Calculations on a pair of neutral Cd and W atoms in vacuum (zero of energy at infinitely separated atoms, lowest electronic state obtained) with scalar-relativistic r2SCAN (remark: not checked against measurements; lacks spin-orbit coupling, which matters here) yield an interaction energy (1.1 Å apart) of 167.9 eV, an interaction energy (1.2 Å apart) of 109.4 eV, an interaction energy (1.3 Å apart) of 72.38 eV, an interaction energy (1.4 Å apart) of 48.52 eV, an interaction energy (1.5 Å apart) of 32.81 eV and an interaction energy (1.6 Å apart) of 22.14 eV. Calculations on a pair of neutral W and Hg atoms in vacuum (zero of energy at infinitely separated atoms, lowest electronic state obtained) with scalar-relativistic r2SCAN (remark: not checked against measurements; lacks spin-orbit coupling, which matters here) yield an interaction energy (1.2 Å apart) of 133.1 eV, an interaction energy (1.3 Å apart) of 87.21 eV, an interaction energy (1.4 Å apart) of 58.01 eV, an interaction energy (1.5 Å apart) of 39.00 eV, an interaction energy (1.6 Å apart) of 26.11 eV and an interaction energy (1.8 Å apart) of 11.70 eV. With scalar-relativistic MP2, we obtain for an isolated pair of neutral Sc and Ir atoms (lowest electronic state found, relative to the separate atoms) (remark: not checked against measurements; lacks spin-orbit coupling, which matters here) an interaction energy (1 Å apart) of 133.1 eV, an interaction energy (1.1 Å apart) of 78.63 eV, an interaction energy (1.2 Å apart) of 44.95 eV and an interaction energy (1.3 Å apart) of 23.81 eV. Calculations on a pair of neutral Ru and Pb atoms in vacuum (zero of energy at infinitely separated atoms, lowest electronic state obtained) with scalar-relativistic r2SCAN (remark: not checked against measurements) yield an interaction energy (0.4 Å apart) of 8108.7 eV, an interaction energy (0.45 Å apart) of 5662.0 eV, an interaction energy (0.5 Å apart) of 4071.8 eV, an interaction energy (0.6 Å apart) of 2261.0 eV, an interaction energy (0.7 Å apart) of 1309.6 eV and an interaction energy (0.8 Å apart) of 773.7 eV. Calculations on a pair of neutral Li and Y atoms in vacuum (zero of energy at infinitely separated atoms, lowest electronic state obtained) with scalar-relativistic Hartree-Fock (remark: not checked against measurements) yield an interaction energy (0.8 Å apart) of 75.14 eV, an interaction energy (0.9 Å apart) of 50.96 eV, an interaction energy (1 Å apart) of 34.70 eV, an interaction energy (1.1 Å apart) of 23.63 eV, an interaction energy (1.2 Å apart) of 16.16 eV and an interaction energy (1.3 Å apart) of 11.16 eV. With scalar-relativistic PBE0, we obtain for a pair of neutral N and Zn atoms in vacuum (zero of energy at infinitely separated atoms, lowest electronic state obtained) (remark: not checked against measurements) an interaction energy (1.5 Å apart) of 1.756 eV, an interaction energy (1.6 Å apart) of 0.895 eV, an interaction energy (1.8 Å apart) of -0.143 eV and an interaction energy (2 Å apart) of -0.358 eV. Calculations on the isolated neutral Hf–Hf diatomic system (zero of energy at infinitely separated atoms, lowest electronic state obtained) with scalar-relativistic ωB97M-V (remark: not checked against measurements; lacks spin-orbit coupling, which matters here) yield an interaction energy (1.8 Å apart) of 4.546 eV, an interaction energy (2 Å apart) of 0.327 eV and an interaction energy (2.2 Å apart) of -1.174 eV. With scalar-relativistic ωB97M-V, we obtain for a pair of neutral Fe and Cu atoms in vacuum (zero of energy at infinitely separated atoms, lowest electronic state obtained) (remark: not checked against measurements) an interaction energy (1.2 Å apart) of 30.42 eV, an interaction energy (1.3 Å apart) of 19.36 eV, an interaction energy (1.4 Å apart) of 11.95 eV, an interaction energy (1.5 Å apart) of 7.305 eV, an interaction energy (1.6 Å apart) of 4.316 eV and an interaction energy (1.8 Å apart) of 0.923 eV. With scalar-relativistic MP2, we obtain for a pair of neutral Br and Kr atoms in vacuum (zero of energy at infinitely separated atoms, lowest electronic state obtained) (remark: not checked against measurements) an interaction energy (2 Å apart) of 4.686 eV, an interaction energy (2.2 Å apart) of 2.249 eV, an interaction energy (2.4 Å apart) of 1.046 eV, an interaction energy (2.6 Å apart) of 0.467 eV, an interaction energy (2.8 Å apart) of 0.193 eV and an interaction energy (3 Å apart) of 0.064 eV. With scalar-relativistic Hartree-Fock, we obtain for an isolated pair of neutral Zr and Ba atoms (lowest electronic state found, relative to the separate atoms) (remark: not checked against measurements) an interaction energy (1.4 Å apart) of 64.71 eV, an interaction energy (1.5 Å apart) of 44.75 eV, an interaction energy (1.6 Å apart) of 31.15 eV, an interaction energy (1.8 Å apart) of 15.25 eV, an interaction energy (2 Å apart) of 7.430 eV and an interaction energy (2.2 Å apart) of 3.630 eV. Calculations on a pair of neutral Ar and Sc atoms in vacuum (zero of energy at infinitely separated atoms, lowest electronic state obtained) with scalar-relativistic r2SCAN (remark: not checked against measurements) yield an interaction energy (0.2 Å apart) of 7387.6 eV, an interaction energy (0.25 Å apart) of 4763.2 eV, an interaction energy (0.3 Å apart) of 3162.9 eV, an interaction energy (0.35 Å apart) of 2165.6 eV, an interaction energy (0.4 Å apart) of 1540.3 eV and an interaction energy (0.45 Å apart) of 1130.7 eV. Calculations on a pair of neutral Sc and Ta atoms in vacuum (zero of energy at infinitely separated atoms, lowest electronic state obtained) with scalar-relativistic Hartree-Fock (remark: not checked against measurements; lacks spin-orbit coupling, which matters here) yield an interaction energy (1 Å apart) of 142.5 eV, an interaction energy (1.1 Å apart) of 91.85 eV, an interaction energy (1.2 Å apart) of 60.28 eV, an interaction energy (1.3 Å apart) of 39.51 eV, an interaction energy (1.4 Å apart) of 25.87 eV and an interaction energy (1.5 Å apart) of 17.01 eV.